Crystal & Space group & System & Method & Intragranular κ_lat along the a axis (grain size 100 nm) [W m-1 K-1] & Phonon thermal conductivity in the b direction inside one 100 nm grain [W m-1 K-1] & κ_L ∥ c (within one 100 nm grain) [W m-1 K-1] \\
\hline
Ca3CuO6Rh & C2/c & evaluated at temperature T = 600 K & r2SCAN & 2.1 & 1.4 & 2.3 \\
hexagonal Li3P & P6_3/mmc & evaluated at temperature T = 300 K & r2SCAN & 3.2 & 3.2 & 2.8 \\
AlCOSc & R-3m & evaluated at temperature T = 600 K & r2SCAN & 6.4 & 6.4 & 4.1 \\
calcite-type BGaO3 & R-3c & evaluated at temperature T = 300 K & r2SCAN & 12 & 12 & 10 \\